| formula | symmetry | case | theory | density of states within about 0.4 eV of the Fermi level [states/eV per atom] |
|---|---|---|---|---|
| Y6As3TeS2 | No. 12 | - | SOGGA | 0.338 |
| Nb4N5 | No. 87 | B_N (4-fold site), site fraction 1/20 | MGGAC | 0.210 |